Computed values

Calculations on interstitial Rh in 4H-SiC (P63mc) (4H polytype, charge +2, spin 1/2, about Cs symmetry, nucleus: C with 4 Si at 1.91 to 2.01 Å and 1 Rh at 2.20 Å, 2.2 Å from the atom with the most spin, mean of 2 alike) with DD-PBE0 on HSE06 geometries yield an isotropic ¹³C hyperfine coupling a of 8.51 MHz, an axial ¹³C hyperfine coupling b (A∥ = a + 2b) of 2.10 MHz and a net spin on the atom (in its Voronoi cell) of 0.014 electrons.
Calculations on a substitutional Si impurity paired with a C vacancy in cubic diamond (carbon) (charge +1, spin 1/2, about C2h symmetry, nucleus: C with 4 C at 1.53 to 1.54 Å, 2.46 Å from the atom with the most spin, mean of 4 alike) with DFT-HSE06 yield an isotropic ¹³C hyperfine coupling a of 7.23 MHz, an axial ¹³C hyperfine coupling b (A∥ = a + 2b) of 2.80 MHz, a net spin on the atom (in its Voronoi cell) of 0.018 electrons, a net s spin on the atom (in its PAW sphere) of 0.001 electrons and a net p spin on the atom (in its PAW sphere) of 0.013 electrons.